Co8N [Fm-3m] / r²SCAN / ⟨V_Bader⟩(Co): 10.6 Å³ / ⟨V_Bader⟩(N): 7.6 Å³
C8H9BrOS [P-1] / r²SCAN+rVV10 / ⟨V_Bader⟩(C): 8.7 Å³ / ⟨V_Bader⟩(H): 6.2 Å³ / ⟨V_Bader⟩(O): 13.6 Å³ / ⟨V_Bader⟩(S): 27.8 Å³ / ⟨V_Bader⟩(Br): 34.0 Å³
PdRhO2 delafossite / r²SCAN / ⟨V_Bader⟩(Pd): 18.1 Å³ / ⟨V_Bader⟩(Rh): 11.4 Å³ / ⟨V_Bader⟩(O): 9.3 Å³
La3RuSi2 [Pnma] / r²SCAN / ⟨V_Bader⟩(La): 24.9 Å³ / ⟨V_Bader⟩(Ru): 23.6 Å³ / ⟨V_Bader⟩(Si): 28.9 Å³
Sr5Ge2Sb [I4/mcm] / r²SCAN / ⟨V_Bader⟩(Sr): 23.3 Å³ / ⟨V_Bader⟩(Ge): 42.5 Å³ / ⟨V_Bader⟩(Sb): 60.2 Å³
barium metatantalate [C2/m] / r²SCAN / ⟨V_Bader⟩(Ba): 25.3 Å³ / ⟨V_Bader⟩(Ta): 9.6 Å³ / ⟨V_Bader⟩(O): 16.1 Å³
La4Mg3Al [P4/mmm] / r²SCAN / ⟨V_Bader⟩(La): 30.7 Å³ / ⟨V_Bader⟩(Mg): 29.3 Å³ / ⟨V_Bader⟩(Al): 33.4 Å³
NaU(SO4)2·H2O [P3_221] / r²SCAN+U / ⟨V_Bader⟩(Na): 8.9 Å³ / ⟨V_Bader⟩(U): 18.4 Å³ / ⟨V_Bader⟩(H): 2.2 Å³ / ⟨V_Bader⟩(S): 3.5 Å³ / ⟨V_Bader⟩(O): 15.9 Å³
Pb(N3)Cl [P2_1/m] / r²SCAN / ⟨V_Bader⟩(Pb): 21.9 Å³ / ⟨V_Bader⟩(N): 12.5 Å³ / ⟨V_Bader⟩(Cl): 26.4 Å³
Ni3Cr(PO4)4 [Pm] / r²SCAN+U / ⟨V_Bader⟩(Ni): 8.3 Å³ / ⟨V_Bader⟩(Cr): 7.2 Å³ / ⟨V_Bader⟩(P): 2.8 Å³ / ⟨V_Bader⟩(O): 13.3 Å³
ordered Ta0.5Nb0.5Te2 [P1] / r²SCAN+rVV10 / ⟨V_Bader⟩(Ta): 16.1 Å³ / ⟨V_Bader⟩(Nb): 15.3 Å³ / ⟨V_Bader⟩(Te): 32.1 Å³
TaSe2 [Pm] / r²SCAN+rVV10 / ⟨V_Bader⟩(Ta): 13.9 Å³ / ⟨V_Bader⟩(Se): 26.5 Å³